First-principles data

InGa7Sb8 (Cm), Bi substituting for Sb (site 8 of 8), 1 in 24 by r2SCAN meta-GGA -> a 7.581 Å, b-axis lattice constant 4.379 Å, cell length c 28.77 Å, average distance from the dopant site to its 4 nearest neighbors 2.729 Å, atomic volume change ΔΩ/Ω0 0.510 %
Al₃Zr₁₂Sc (#123), neutral V_Zr (site 1 of 5), 32-atom cell by HSE06 hybrid DFT -> density of electronic states g(E) within roughly 0.4 eV on either side of the Fermi level 0.847 states/eV per atom
Al₃Fe (#136) by HSE06 hybrid DFT -> volume per atom 15 Å³ per atom
Mg2Si (P4/nmm), (100) surface, 10.3 Å film by BLYP -> work function φ 3.1 eV